Calculated properties

Crystal  Space group  System  Theory  Remark  Result
Ba(NO3)Cl  Pnma  -  r2SCAN+rVV10  -  formation energy from the elements -1.70 eV/atom
palladium diselenide  C2/c  -  DFT-r2SCAN  -  shear modulus of elasticity 31 GPa; Young's modulus 79 GPa
Ba2NbVO6  I4/mmm  -  DFT-HSE06  -  computed VBM–CBM gap 1.75 eV
Ta3In  Pm-3n  (310) slab  DFT-r2SCAN  -  surface energy σ 2.24 J/m^2
orthorhombic perovskite calcium zirconium sulfide  -  -  DFT-r2SCAN  -  net magnetization 0.00 μB per atom
weberite-type Ho3TaO7  -  (011) slab  DFT-r2SCAN  4f levels left out  electron affinity Eea calculated with a semilocal XC functional 2.55 eV; semilocal ionization energy 6.57 eV
AgZnInSe3  C222_1  -  DFT-r2SCAN  -  electronic part of the relative permittivity at the r²SCAN level 7.70
defect chalcopyrite HgGa2Te4  I-4  neutral Ga vacancy, Ga-rich  r2SCAN+rVV10  -  E_form 2.42 eV
Mg2Ag5Cd  C2/m  -  r2SCAN+rVV10  -  formation energy from the elements -0.13 eV/atom
BaMn2O3  Immm  -  DFT-r2SCAN  -  computed lowest direct bandgap 1.68 eV
CaSi2O5  P-1  -  DFT-r2SCAN  -  volumetric mass density 3.55 g/cc; signed distance to the hull of all other phases (positive above) 62 meV atom⁻¹; crystal binding energy relative to isolated atoms 6.32 eV/atom
TiCoPt  Cmcm  (131) surface  DFT-r2SCAN  -  vacuum work function 4.56 eV